DFT results

antiperovskite Rb<sub>3</sub>AuO by r2SCAN+rVV10 → enthalpy of formation -0.74 eV/atom